Computed values

formula & symmetry & system & functional & remark & result & measured \\
\hline
MgScZr & P4/nmm & - & GGA-PBEsol & - & mean atomic volume 22.6 A^3/atom & - \\
Mo3TiTe8 & #8 & Cl at the Te position (site 1 of 4), 1 in 16 & rVV10 & - & substitution energy E_sub -1.63 eV & - \\
ordered CaCuAs0.5Sb0.5 & #187 & (11-20) surface, 6.4 Å film & GGA-PBEsol & - & E_vac − E_CBM 3.90 eV & - \\
TiNi4P2 & P42/mnm & (001) surface, 7.0 Å film & GGA-PBEsol & - & surface formation energy 2.23 J/m2 & - \\
CdSnHg2Se4 & Pmn21 & (110) surface, 11.4 Å film & HSE & - & calculated band gap 1.66 eV & - \\
ZnMg2S2Se & #36 & - & GGA-PBEsol & - & a 11.95 Å; b 6.953 Å; lattice parameter c 6.508 Å; ρ 3.159 g/cm3; mean NN distance 2.388 Å; mean Se–neighbor distance (4 nearest neighbors) 2.504 Å & - \\
SiO2 & #12 & - & vdW-DF2 & doubtful: it includes the strain energy of another functional's geometry & formation energy -2.92 eV/atom & SiO2 (phase not stated): formation enthalpy -910.7 kJ/mol (298 K) \\
CdSn5O6 & Pm & sheet, 1 layer & r²SCAN+D3(BJ) & - & formation energy -1.22 eV/atom & - \\
LaBrI2 & P21/m & neutral I vacancy (site 2 of 2), 32-atom cell & DD-RSH-CAM & - & calculated widest DOS gap near the Fermi level E_F 2.759 eV; calculated E_LUMO − E_HOMO 1.196 eV; net μ_spin per cell 1 Bohr magnetons; highest spin moment of any atom 0.180 Bohr magnetons & - \\
Sr2LaFe3O9 & P-3m1 & neutral Fe vacancy (site 2 of 2), 45-atom cell & PBEsol+DMFT & - & max. long-lived d moment (PM state) 3.776 Bohr magnetons; largest unscreened (instantaneous) d-shell local moment 3.932 Bohr magnetons & - \\
TaS2 & R-3m & - & TM & - & electronic DOS in a window of about ±0.4 eV centered on the Fermi energy 0.448 states/eV per atom & - \\
HfBa2OS3 & #71 & - & GGA-PBEsol & - & aggregate shear-wave velocity V_S 2.585 km/s; Θ_D (elastic) 299.6 K & - \\